amorphous InGaZnO4, Zn atom (neighbours O at 1.96, 1.96 and 1.99 Å; H at 1.60 Å; nearest metal Ga at 2.91 Å; 1.6 Å from the defect) at an O vacancy holding two H (charge 0; as two H on metals; the missing O was bonded to 3 In and 1 Zn; nearest metals Zn at 1.9 Å, In at 2.2 Å, In at 2.2 Å, In at 2.3 Å and Zn at 3.0 Å) / HSE06 ΔSCF on r2SCAN geometries (remark: not checked against measurements; a learned potential made the glass) / zinc 2p core-level binding energy minus its mean value in the film without defects 0.43 eV